* gas-phase dissociation SeH(OSiMe3) → SeH + OSiMe3: B2GP-PLYP-D3(BJ)//ωB97X-D3(BJ) (remark: not checked against measurements) dissociation energy at 0 K 2.71 eV
* gas-phase dissociation CrO2Et2 → CrO2Et + C2H5: CCSD(T)//ωB97X-D3(BJ) (remark: not checked against measurements; some of this molecule's thresholds have a large triples correction) dissociation energy at 0 K 2.11 eV
* gas-phase dissociation PdCl2(tmeda) → PdCl2 + tmeda, tmeda: tetramethylethylenediamine: PBE0-D3(BJ)//ωB97X-D3(BJ) (remark: not checked against measurements) dissociation energy at 0 K 3.05 eV
* gas-phase dissociation Hf(NMe2)3(SMe) → Hf(NMe2)3 + SMe: B2GP-PLYP-D3(BJ)//ωB97X-D3(BJ) (remark: not checked against measurements) dissociation energy at 0 K 4.18 eV
* the gas-phase dissociation CrO2H(NMe2) → Cr(O)H(NMe2) + O: ωB97M-V//ωB97X-D3(BJ) (remark: not checked against measurements; unsure, as CCSD(T) disagrees; the double hybrid and the other functionals disagree) dissociation energy at 0 K 4.83 eV
* gas-phase dissociation InMe3(SMe2) → InMe2(SMe2) + CH3: CCSD(T)//ωB97X-D3(BJ) (remark: not checked against measurements) dissociation energy at 0 K 2.82 eV
* Mg(OH)(acac)(g) → Mg(OH)(g) + acac(g), acac: acetylacetonato: PBE0-D3(BJ)//ωB97X-D3(BJ) (remark: not checked against measurements) dissociation energy at 0 K 5.01 eV
* gas-phase dissociation MnEt(CO)4 → Mn(CO)4 + C2H5: PBE0-D3(BJ)//ωB97X-D3(BJ) (remark: not checked against measurements; a ground state's spin is unsure) dissociation energy at 0 K 2.39 eV
* the gas-phase dissociation V(tBu)Cl3 → VCl3 + tBu: r²SCAN-D4//ωB97X-D3(BJ) (remark: not checked against measurements) dissociation energy at 0 K 1.73 eV
* gas-phase dissociation Ni(allyl)(hfac) → Ni(hfac) + allyl, hfac: hexafluoroacetylacetonato: PBE0-D3(BJ)//ωB97X-D3(BJ) (remark: not checked against measurements) dissociation energy at 0 K 2.38 eV
* gas-phase dissociation Mn(iPr-amd)2 → Mn(iPr-amd) + iPr-amd, iPr-amd: N,N'-diisopropylacetamidinato: r²SCAN-D4//ωB97X-D3(BJ) (remark: not checked against measurements) dissociation energy at 0 K 3.87 eV
* gas-phase dissociation FeCpEt(CO)2 → FeEt(CO)2 + Cp: PBE0-D3(BJ)//ωB97X-D3(BJ) (remark: not checked against measurements) dissociation energy at 0 K 3.02 eV